{"formula": "PtF₅* on Pt(111)", "xc": "detailed balance with unit sticking on RPBE//rev-vdW-DF2", "remark": "the same calculation in rev-vdW-DF2 missed its lab check on binding energies", "desorption rate constant at 200 °C, log10(k/s⁻¹)": -5.0, "desorption rate constant at 300 °C, log10(k/s⁻¹)": -1.1, "desorption rate constant at 400 °C, log10(k/s⁻¹)": 1.7}
{"formula": "SiF₄* on Mo(111)", "xc": "detailed balance with unit sticking on r2SCAN+rVV10//rev-vdW-DF2", "remark": "the same calculation in rev-vdW-DF2 missed its lab check on binding energies", "desorption rate constant at 200 °C, log10(k/s⁻¹)": 10.1, "desorption rate constant at 300 °C, log10(k/s⁻¹)": 10.8, "desorption rate constant at 400 °C, log10(k/s⁻¹)": 11.2}
{"formula": "Al(CH₃)F₂ on the Al-terminated (110) surface of Al₃Ti", "xc": "detailed balance with unit sticking on r2SCAN+rVV10//rev-vdW-DF2", "remark": "the same calculation in rev-vdW-DF2 missed its lab check on binding energies", "desorption rate constant at 200 °C, log10(k/s⁻¹)": -4.6, "desorption rate constant at 300 °C, log10(k/s⁻¹)": -0.8, "desorption rate constant at 400 °C, log10(k/s⁻¹)": 1.8}
{"formula": "atomic Cl adsorbed on Ni-terminated δ-Ni2Si(100) (axes b < a < c)", "xc": "detailed balance with unit sticking on rev-vdW-DF2", "remark": "this method missed its lab check on binding energies", "desorption rate constant at 200 °C, log10(k/s⁻¹)": -23.2, "desorption rate constant at 300 °C, log10(k/s⁻¹)": -16.6, "desorption rate constant at 400 °C, log10(k/s⁻¹)": -12.0}
{"formula": "HEtCp molecule adsorbed on the (211) surface of iridium", "case": "EtCpH: 1-ethylcyclopentadiene", "xc": "detailed balance with unit sticking on r2SCAN+rVV10//rev-vdW-DF2", "remark": "the same calculation in rev-vdW-DF2 missed its lab check on binding energies", "desorption rate constant at 200 °C, log10(k/s⁻¹)": -22.6, "desorption rate constant at 300 °C, log10(k/s⁻¹)": -15.4, "desorption rate constant at 400 °C, log10(k/s⁻¹)": -10.3}
{"formula": "SiBr3CH3 adsorbed on Si/Ti-terminated C54-TiSi2(131) (axes a < b < c)", "xc": "detailed balance with unit sticking on r2SCAN+rVV10//rev-vdW-DF2", "remark": "the same calculation in rev-vdW-DF2 missed its lab check on binding energies", "desorption rate constant at 200 °C, log10(k/s⁻¹)": 4.7, "desorption rate constant at 300 °C, log10(k/s⁻¹)": 6.7, "desorption rate constant at 400 °C, log10(k/s⁻¹)": 8.1}
{"formula": "CH₃ adsorbed on the Co/Si-terminated CoSi₂(110) surface", "xc": "detailed balance with unit sticking on optB88-vdW//rev-vdW-DF2", "remark": "the same calculation in rev-vdW-DF2 missed its lab check on binding energies", "desorption rate constant at 200 °C, log10(k/s⁻¹)": -6.6, "desorption rate constant at 300 °C, log10(k/s⁻¹)": -2.6, "desorption rate constant at 400 °C, log10(k/s⁻¹)": 0.2}
{"formula": "C6H6 adsorbed on Ru(0001)", "xc": "detailed balance with unit sticking on rev-vdW-DF2", "remark": "this method missed its lab check on binding energies", "desorption rate constant at 200 °C, log10(k/s⁻¹)": -9.6, "desorption rate constant at 300 °C, log10(k/s⁻¹)": -5.1, "desorption rate constant at 400 °C, log10(k/s⁻¹)": -1.9}
{"formula": "HCN adsorbed on the Al/Rh-terminated RhAl(110) surface", "xc": "detailed balance with unit sticking on r2SCAN+rVV10//rev-vdW-DF2", "remark": "the same calculation in rev-vdW-DF2 missed its lab check on binding energies", "desorption rate constant at 200 °C, log10(k/s⁻¹)": 0.5, "desorption rate constant at 300 °C, log10(k/s⁻¹)": 3.3, "desorption rate constant at 400 °C, log10(k/s⁻¹)": 5.2}
{"formula": "SiF₂(ads) on hex. MoSi₂(101̄1) (Si-term.)", "xc": "detailed balance with unit sticking on rev-vdW-DF2", "remark": "this method missed its lab check on binding energies", "desorption rate constant at 200 °C, log10(k/s⁻¹)": -4.9, "desorption rate constant at 300 °C, log10(k/s⁻¹)": -1.2, "desorption rate constant at 400 °C, log10(k/s⁻¹)": 1.4}
{"formula": "Al(Me-amd)(CH3)2 adsorbed on Al/Co-terminated CoAl(110)", "case": "Me-amd: N,N'-dimethylacetamidinate", "xc": "detailed balance with unit sticking on r2SCAN+rVV10//rev-vdW-DF2", "remark": "the same calculation in rev-vdW-DF2 missed its lab check on binding energies; a bond is so stretched that an adsorbate may be little more than its pieces; the slab's lower magnetic state isn't used", "desorption rate constant at 200 °C, log10(k/s⁻¹)": -4.4, "desorption rate constant at 300 °C, log10(k/s⁻¹)": -0.1, "desorption rate constant at 400 °C, log10(k/s⁻¹)": 2.9}
{"formula": "Mo((CH3)3CN)2(N(CH3)2)2 adsorbed on Si-terminated Mo3Si(110)", "xc": "detailed balance with unit sticking on rev-vdW-DF2", "remark": "this method missed its lab check on binding energies", "desorption rate constant at 200 °C, log10(k/s⁻¹)": -8.1, "desorption rate constant at 300 °C, log10(k/s⁻¹)": -2.5, "desorption rate constant at 400 °C, log10(k/s⁻¹)": 1.4}